Calculated properties

r2SCAN + dilute-defect thermodynamics run on MoSi2 (molybdenum disilicide) (I4/mmm), off-stoichiometric, +0.2 at.% Mo (remark: this method missed its lab check on diffusion in compounds; may not be converged with the cell's size) finished: apparent activation energy for diffusion parallel to c by the Si vacancy mechanism at 300 °C, formation and migration energies combined = 2.25 eV